Calculated properties

- TlTaF6 (R-3): RS-DDH calculated widest gap near the Fermi level 8.298 eV, calculated gap between filled and empty levels 8.298 eV